Computed values

ZB GaAs, defect pair of boron replacing gallium and oxygen replacing arsenic ($\mathrm{B_{Ga}}$–$\mathrm{O_{As}}$), charge +1, Cs symmetry, local vibrational mode: the 2nd highest of 4 by RPBE at r²SCAN's lattice (remark: the structure may be metastable in r2SCAN) → harmonic wavenumber (64-site cell, one k-point) 526 cm-1
heavily doped InGaZnO$_{4}$ (R3m) in which 1.4×10²¹ lead atoms per cm³ replace 11.1% of the indium atoms, crystalline, Ga and Zn in distinct layers, ordered neutral dopants, lattice constants fixed at pristine r2SCAN values, SOC neglected by LAK on r²SCAN geometries (remark: not checked against measurements; its carriers are neither clearly free nor bound) → calculated mean energy of the majority-spin Pb s level in the gap (above the valence band edge) 1.41 eV, calculated bottom of the majority-spin Pb s level in the gap (above the valence band edge) 1.31 eV, calculated top of the majority-spin Pb s level in the gap (above the valence band edge) 1.47 eV, filling of the majority-spin Pb s level in the gap 97 %, share on Pb of the majority-spin Pb s level in the gap 34 %
Al-Sb bond oxidation in an aqueous medium with H₂O₂ as the oxidizing agent (AlSb represented by an AlCl₂(H₂O)-SbH₂ cluster), stepwise oxidation mechanism, 3 additional explicit waters, etchant concentration 1 mol/L by LC-ωPBE-D3(BJ)/SMD//B3LYP-D4 (remark: this method missed its lab check; includes the metal's uptake of water; the metal may hold too few waters) → Gibbs energy of the reactant complex relative to the separated reactants (25 °C) -0.2 kJ/mol, Gibbs energy of the first transition state relative to the separated reactants (Al-O forms, 25 °C) 18.2 kJ/mol, Gibbs energy of the intermediate relative to the separated reactants (with the bond whole and a new group other than water on the metal, 25 °C) 14.7 kJ/mol, Gibbs energy of the second transition state relative to the separated reactants (Sb-O forms, Al-Sb breaks, O-O breaks and H transfer, 25 °C) 58.1 kJ/mol, Gibbs energy of the product complex relative to the separated reactants (25 °C) -434.0 kJ/mol
fluorinated monoclinic HfO2(-111), with 18.3 F per nm², reaction Hf(OCH3)3* + F* → Hf vacancy + HfF(OCH3)3(g) at a top Hf atom (originally bonded to 6 F; already out on the surface, 6.3 Å from its lattice site), in a rebuilt form of the surface, 1.31 nm² cell by HSE06-D3(BJ)//r²SCAN+rVV10 (remark: not checked against measurements; includes a rearrangement of the surface; the surface has many rebuilt forms, and lower ones may exist; the surface is metastable, as it has a lower form) → desorption energy of the etch product 3.27 eV
diamond (C), defect pair of an aluminum substitutional and interstitial carbon ($\mathrm{Al_{C}}$–$\mathrm{C_{i}}$), charge 0, spin 1/2, about C1 symmetry, nucleus: C with 4 C at 1.49 to 1.55 Å, 2.24 Å from the atom with the most spin by r²SCAN on HSE06 geometries (remark: in a test radical the isotropic part was over 25% off the all-electron value) → isotropic ¹³C hyperfine coupling a 36.4 MHz, axial ¹³C hyperfine coupling b (A∥ = a + 2b) 4.04 MHz
AlSb (F-43m), recoiling Al atom, bonded to 4 Sb, 144-atom cell at 0 K, kicked along [1 1 0.17], 28° from pointing at a bonded neighbour, on a line that passes 0.5 Å from the Al atom 4.3 Å ahead, one trajectory after a recoil of 15.7 eV by r2SCAN meta-GGA (remark: not checked against measurements) → energy stored in the relaxed damage 2.57 eV
gaseous SnC2H6S, the monomer of Sn3(Me)6S3, derived from the crystal (space group P21/c, 8 formula units per primitive cell) by rev-vdW-DF2 → lowest harmonic wavenumber 49 cm-1
amorphous InGaZnO4 of low density (5.53 g/cm³), Ga atom (bonded to 4 O; 3.97 Å from the defect) at an O vacancy holding one H (charge -1; as H on metal; the missing O was bonded to 1 Ga and 2 Zn; nearest metals Zn at 1.2 Å, Zn at 1.8 Å, Ga at 1.9 Å, Zn at 3.3 Å and Ga at 3.8 Å) by HSE06 on r²SCAN geometries (remark: such values missed their lab check; a learned potential made the glass; it may ionize in a larger cell; metals trap two of the electrons, and in HSE06 such forms are almost never as stable as charge +1) → quadrupole coupling C_Q of ⁷¹Ga -17.0 MHz
Ru(CH3)Cp(CO)2 adsorbed on Ru(0001) precovered with 10.1 H per nm², 1.59 nm² cell by rev-vdW-DF2 (remark: this method missed its lab check on clean surfaces; the search may have missed a lower arrangement of the layer) → adsorption energy (negative if bound) -2.50 eV
HF + H$_{3}$PO$_{4}$ attack on the Si-O bond of the borosilicate glass cluster Si(OH)$_{3}$-OB(OH)$_{2}$, aqueous phase, 3 additional explicit water molecules, 1 M preassociated etchant, associative pathway by PBE0-D3(BJ)/SMD//B3LYP-D4 (remark: this method missed its lab check; the change with temperature is unreliable) → log10 of the Eyring rate per bond in s⁻¹ (80 °C, 1 mol/L of preassociated etchant) 1.7, log10 of the Eyring rate per bond in s⁻¹ (160 °C, 1 mol/L of preassociated etchant) 1.8
Mo adatom on a freestanding MoSi$_{2}$N$_{4}$ monolayer by HSE06 hybrid DFT (remark: such values missed their lab check) → transition level above valence band (+1/0) 1.12 eV, transition level below conduction band (+1/0) 1.17 eV, transition level relative to the vacuum level (+1/0) -4.68 eV
cubic ordered AlSb$_{0.75}$As$_{0.25}$ (#215), interstitial gold atom ($\mathrm{Au_{i}}$), ordered alloy, under the most favorable growth conditions for the defect, Δμ_Au = -0.42 eV relative to the elemental phase by r²SCAN+rVV10 with HSE06 band edges (remark: a lower state may be missing; the defect may not keep this charge in a larger cell; not checked against measurements) → formation energy with Fermi level at valence band top (charge +2) 1.79 eV
amorphous InGaZnO_x (In/Ga/Zn molar ratio 1/4/1), Ga atom (bonded to 5 O; 3.66 Å from the defect) at interstitial H (charge +1; as a hydroxyl; nearest metals Ga at 2.4 Å, Ga at 2.4 Å, Ga at 2.7 Å, In at 3.1 Å and Ga at 3.1 Å) by HSE06 on r²SCAN geometries (remark: such values missed their lab check; a learned potential made the glass) → quadrupole coupling C_Q of ⁷¹Ga 19.8 MHz
reactant complex of the gas-phase abstraction Ru(MeCp)2 + Cl → Ru(cyclo[C(CH2)CHCHCHCH])(MeCp) + HCl, total electron spin 1/2 by PW6B95-D3(BJ)//ωB97X-D3(BJ) (remark: not checked against measurements) → enthalpy at 298 K relative to the separated reactants -113.1 kJ/mol
Co (P63/mmc), free-standing 1.19 nm diameter [10-10] nanowire, 46 atoms per repeat, 300 K, current along the wire, by projection on atomic spheres by GGA-PBEsol (remark: a lower magnetic state may have been missed) → share of the ballistic conductance (on the undercoordinated atoms) 62.0 %
amorphous-phase Ta$_{48}$Ti$_{12}$N$_{40}$, prepared by the melt-quenching technique by GGA-PBEsol (remark: one sample is partly crystalline; a learned potential made the glass) → density of states at the Fermi level 0.45 states/(eV atom)
the gas-phase oxidative addition RhCl3 + GeH4 → RhH(GeH3)Cl3 by CCSD(T)//ωB97X-D3(BJ) (remark: the same calculation in ωB97M-V missed its lab check on transition metals' reaction enthalpies; a ground state's spin is unsure; a species has a lower, rearranged form) → reaction enthalpy at 298 K -97.2 kJ/mol
hexagonal NbN (#187), rhodium impurity atoms dissolved, chemical potentials bounded by the elemental phases or spontaneous vacancy formation, competing compounds not considered by PBEsol on r²SCAN geometries (remark: the same calculation in r2SCAN missed its lab check; this route is in doubt) → equilibrium activation energy of diffusion by N vacancies, from its most stable site (Nb-rich) 6.82 eV, equilibrium activation energy of diffusion by N vacancies, from its most stable site (N-rich) 14.80 eV
surface step Rh(CH$_{2}$CHCH$_{2}$)(CO)$_{2}$* + O* → Rh(CO)$_{2}$* + CH$_{2}$CH(CH$_{2}$)O* on an Rh(211) slab carrying 7.5 preadsorbed O atoms per nm², 1.07 nm² of surface per periodic cell by rev-vdW-DF2 (remark: this method missed its lab check on clean surfaces' barriers; the layer rearranges into a higher form than its reference, and a lower one may exist; the barrier may be too low, as DFT didn't follow the whole path; DFT didn't follow the whole path) → activation barrier from the separately adsorbed reactants 1.62 eV
cubic Y$_{2}$O$_{3}$, defect pair of aluminum replacing yttrium and interstitial oxygen ($\mathrm{Al_{Y}}$–$\mathrm{O_{i}}$), Y site (6 × O, 2.25–2.33 Å), q = 0 by r2SCAN meta-GGA (remark: such values missed their lab check, which had only other elements) → initial-state Y 3d binding-energy shift from the perfect crystal (one atom 3.2 Å from the defect's centre) 0.05 eV, initial-state Y 3d binding-energy shift from the perfect crystal (mean over 2 atoms 3.4 Å from the defect's centre) -0.04 eV, initial-state Y 3d binding-energy shift from the perfect crystal (mean over 2 atoms 3.6 Å from the defect's centre, the lower in value of 2 sorts there) 0.12 eV, initial-state Y 3d binding-energy shift from the perfect crystal (one atom 3.6 Å from the defect's centre, the higher in value of 2 sorts there) 0.23 eV, initial-state Y 3d binding-energy shift from the perfect crystal (one atom 4.0 Å from the defect's centre) 0.24 eV
NH$_{2}$NH adsorbed on the (111) face of iridium already covered with 1.9 cyclopentadienyl ligands per square nanometer, 1.61 nm² of surface per periodic cell by RPBE//rev-vdW-DF2 (remark: the same calculation in rev-vdW-DF2 missed its lab check on clean surfaces; the layer has a lower arrangement that the search missed; the clean surface's cell may differ in width) → change in adsorption energy from the clean surface (positive if weaker) 0.56 eV
single F-for-O substitution in an amorphous oxide with cation composition In:Ga:Zn = 1:3:6 by r2SCAN meta-GGA (remark: a learned potential made the glass; not checked against measurements; some of the neutral vacancies are shallow in r2SCAN, and may ionise in a larger cell) → standard deviation over sites of the Fermi level, counted upwards from the conduction band minimum, at which the ion takes two electrons and parts into a neutral O vacancy and a distant ion (charge +1) 0.23 eV
MoP (P-6m2), Sn migration by the vacancy mechanism, on Mo's site, paired with a vacancy of Mo, rich limits set by the pure elements or spontaneous vacancies, ignoring other compounds by r2SCAN meta-GGA (remark: this method missed its lab check; a structure wasn't relaxed in its final electronic state; an upper bound; diffusion in real samples may be far faster) → activation energy of diffusion with equilibrium vacancies (Mo-rich) 5.57 eV, activation energy of diffusion with equilibrium vacancies (P-rich) 4.16 eV
amorphous InGaZnO_x (In/Ga/Zn molar ratio 1/1/4), O atom (bonded to 1 In, 1 Ga and 1 Zn at 1.80 to 2.09 Å), defect-free quenched configuration #5 by r²SCAN with semicore states (remark: such values missed their lab check; a learned potential made the glass) → quadrupole coupling C_Q of ¹⁷O 3.51 MHz
amorphous In-Ga-Zn oxide (In:Ga:Zn = 5:1:3), O atom (neighbours Zn at 2.03 Å (which has 5 O), Zn at 2.06 Å (5 O), In at 2.08 Å (5 O), In at 2.32 Å (5 O)), defect-free, quenched sample 6, 1 eV broadening, energy scale calibrated to ZnO's measured peak by r²SCAN with a full core hole (remark: such values missed their lab check; a learned potential made the glass) → onset of the O K-edge absorption (where the cross-section reaches 0.25 Mb) 531.38 eV, centroid of the O K-edge absorption (over 528 to 548 eV) 538.54 eV, peak energy of the O K-edge absorption (1st of 5 peaks) 533.6 eV, peak energy of the O K-edge absorption (2nd of 5 peaks) 537.5 eV, peak energy of the O K-edge absorption (3rd of 5 peaks) 539.5 eV, peak energy of the O K-edge absorption (4th of 5 peaks) 542.9 eV
zinc-blende AlAs (#216), zinc replacing aluminum ($\mathrm{Zn_{Al}}$), global-minimum configuration found for each charge state by HSE06 hybrid DFT (remark: not checked against measurements) → lowest principal value of the elastic dipole (positive if it expands the crystal) (charge 0) -3.8 eV, middle principal value of the elastic dipole (positive if it expands the crystal) (charge 0) 2.5 eV, highest principal value of the elastic dipole (positive if it expands the crystal) (charge 0) 2.5 eV
aqueous-phase Si–O bond cleavage of Si(NH$_{2}$)$_{2}$(OH)–OSiH$_{3}$ (silicon oxynitride cluster) by HF$_{2}$⁻ in the presence of NH$_{4}$⁺, 3 additional explicit water molecules, 1 M preassociated etchant, associative pathway by ωB97M-V/C-PCM//B3LYP-D4 (remark: this method missed its lab check; the change with temperature is unreliable; probably overstates the barrier, as another protonated group would leave first) → log10 of the Eyring rate per bond in s⁻¹ (80 °C, 1 mol/L of preassociated etchant) -0.4
cubic ScAl (#221), gallium diffusion by exchange with a vacancy, substituting for Al, as a complex with a vacant Al site by RPBE on r²SCAN geometries (remark: not checked against measurements) → solute-vacancy binding energy (positive if they attract) 0.07 eV
reaction MoH2Cp2* → MoH2(cyclo[CCHCHCHCH])(Cp)* + H* on Si-terminated tetragonal MoSi2(112) precovered with 4.8 CH3 per nm², 1.65 nm² of surface per periodic cell by harmonic transition-state theory on r²SCAN+rVV10//rev-vdW-DF2 (remark: the same calculation in rev-vdW-DF2 missed its lab check on clean surfaces' barriers; may be too fast, as any rise to the separated fragments isn't counted) → log10 of the forward rate constant in s⁻¹ (200 °C) -4.3, log10 of the forward rate constant in s⁻¹ (300 °C) -1.5, log10 of the forward rate constant in s⁻¹ (400 °C) 0.4, log10 of the reaction probability per collision from the gas (300 °C, if the layer doesn't block it) -14.8
Lu2Ni2In (Cmmm), with the a axis shorter than b by r²SCAN with spin–orbit coupling + Boltzmann transport (remark: the same calculation in r2SCAN missed its lab check) → phonon-limited resistivity at 373 K (along a) 13.8 μΩ cm, phonon-limited resistivity at 373 K (along b) 45.6 μΩ cm, phonon-limited resistivity at 373 K (along c) 16.6 μΩ cm, phonon-limited resistivity at 373 K (averaged over directions) 19.4 μΩ cm
Si-C scission of SiF$_{3}$-C$_{6}$H$_{5}$ by F⁻ in water, modelling a low-k film before or after plasma exposure, 3 additional explicit water molecules, 1 M etchant, associative mechanism by PBE0-D3(BJ)/SMD//B3LYP-D4 (remark: this method missed its lab check) → Gibbs energy of the first intermediate relative to the separated reactants (adduct, 25 °C) -12.1 kJ/mol, Gibbs energy of the second transition state relative to the separated reactants (Si-O forms, 25 °C) 13.3 kJ/mol, Gibbs energy of the second intermediate relative to the separated reactants (adduct, 25 °C) 9.5 kJ/mol, Gibbs energy of the third transition state relative to the separated reactants (Si-C breaks and H transfer, 25 °C) 100.5 kJ/mol, Gibbs energy of the product complex relative to the separated reactants (25 °C) -105.0 kJ/mol
tetragonal HfSiO$_{4}$ (#141), defect pair of fluorine replacing oxygen and nitrogen replacing oxygen ($\mathrm{F_{O}}$–$\mathrm{N_{O}}$), charge -1, spin 1/2, about Cs symmetry, nucleus: Si with 4 O at 1.64 to 1.68 Å and 1 Si at 2.64 Å, 2.64 Å from the atom with the most spin by DD-PBE0 on HSE06 geometries (remark: this charge is never the stable one) → net spin on the atom (in its Voronoi cell) 0.139 electrons